DFT results

Formula	Space group	System	Theory	Volume [Å³/atom]
CdCrSe2	R3m	uniaxially strained by +1% along [11-20]	SevenNet-0 (machine-learned potential)	27